Q: What does DFT (PBEsol) give for Ba<sub>4</sub>Zr<sub>3</sub>O<sub>10</sub> in I4/mmm?
A: The formation energy is -3.3 eV per atom.

Task: estimate the r2SCAN+rVV10 result for Ga<sub>5</sub>AlP<sub>6</sub> in P3m1.
Answer: formation energy -0.6 eV per atom

Q: What does HSE06 hybrid DFT give for AgAu<sub>2</sub>Al in P6<sub>3</sub>/mmc?
A: The formation energy is -0.2 eV per atom.

Q: What does r2SCAN+rVV10 give for LuSi<sub>2</sub>NbO<sub>8</sub> in I-4?
A: The formation energy is -3.2 eV per atom.

Q: What does r2SCAN+rVV10 give for CaPbCl<sub>2</sub>I<sub>2</sub> in P-1?
A: The formation energy is -1.8 eV per atom.

Task: estimate the HSE06 hybrid DFT result for Zn4SSe3 in Pmmm.
Answer: formation energy -0.6 eV per atom

Task: estimate the r2SCAN meta-GGA result for GaAl<sub>3</sub>PAs<sub>3</sub> in R3m.
Answer: formation energy -0.6 eV per atom

Q: What does DFT (PBEsol) give for Sb3Ga2As5 in R3m?
A: The formation energy is 0.1 eV per atom.

Q: What does r2SCAN meta-GGA give for ordered Sr<sub>0.5</sub>Ca<sub>0.5</sub>Br in R-3m?
A: The formation energy is -1.7 eV per atom.

Q: What does r2SCAN meta-GGA give for Sr5Ca3N4Se in Cm?
A: The formation energy is -1.0 eV per atom.

Q: What does r2SCAN meta-GGA give for MgCdHgSe<sub>3</sub> in P-4m2?
A: The formation energy is -0.8 eV per atom.

Task: estimate the DFT (PBEsol) result for TiCo<sub>2</sub>Pt in P4/mmm.
Answer: formation energy -0.5 eV per atom

Task: estimate the vdW-DF3-opt2 result for Cs<sub>2</sub>HgF<sub>5</sub> in P4/mmm.
Answer: formation energy -2.1 eV per atom

Q: What does PET-OMat-S (machine-learned potential) give for In4P2NSb in P3m1?
A: The formation energy is 0.0 eV per atom.

Q: What does MS1 give for HfTiNiW3 in R3m?
A: The formation energy is 0.0 eV per atom.

Q: What does MACE-MPA-0 (machine-learned potential) give for NiInCu<sub>2</sub> in I-4m2?
A: The formation energy is 0.0 eV per atom.

Task: estimate the r2SCAN meta-GGA result for Ca<sub>2</sub>GdO<sub>3</sub> in P-3m1 (remark: not the ground state).
Answer: formation energy -3.1 eV per atom

Q: What does DFT (PBEsol) give for Mg<sub>2</sub>Zn<sub>2</sub>SnGeO<sub>8</sub> in C2/m?
A: The formation energy is -2.0 eV per atom.

Task: estimate the r2SCAN meta-GGA result for Sr2IrCoSi2 in P-4m2.
Answer: formation energy -0.6 eV per atom

Task: estimate the HSE06 hybrid DFT result for Mo<sub>4</sub>Rh<sub>3</sub>Pt in Cmm2.
Answer: formation energy -0.3 eV per atom

Task: estimate the r2SCAN meta-GGA result for Ag<sub>4</sub>SiGeTe<sub>6</sub> in Cm.
Answer: formation energy -0.1 eV per atom

Task: estimate the AM05 result for BaTl<sub>2</sub>S<sub>2</sub>Se<sub>2</sub> in Cccm (remark: doubtful: it includes the strain energy of another functional's geometry).
Answer: formation energy -0.7 eV per atom

Experimentally, SrCO3 (strontianite, Pnma) has a formation enthalpy of -1225.8 kJ/mol (298 K).
Q: What does optB88-vdW give for post-aragonite SrCO<sub>3</sub> (remark: doubtful: it includes the strain energy of another functional's geometry)?
A: The formation energy is -2.5 eV per atom.

Task: estimate the r2SCAN meta-GGA result for Ba2YAu5S6 in C2/m.
Answer: formation energy -1.1 eV per atom